Simulation summary

Cu2GaBiSe4 (I-4) / PBEsol / theoretical band gap: 0.68 eV